Computed values

| Formula | Symmetry | Case | Method | Remark | Result |
|---|---|---|---|---|---|
| trigonal CSi$_{2}$ | P$\bar{3}$m1 | - | PBEsol | - | electronic density of states near the Fermi level (within about 0.2 eV) 0.221 states/eV per atom |
| R8 Ge | - | (10$\bar{1}$0) surface, 9.4 Å thick hydrogen-passivated film | PBE | - | ionization potential (IP) 4.49 eV |
| orthorhombic intermetallic CaSn | Cmcm | (100) surface, 4.8 Å thin film | PBE | - | electronic density of states near the Fermi level (within about 0.2 eV) 1.401 states/eV per atom |
| In4Se3S | - | sheet | HSE06@PBE | doubtful | electron affinity χ 3.94 eV |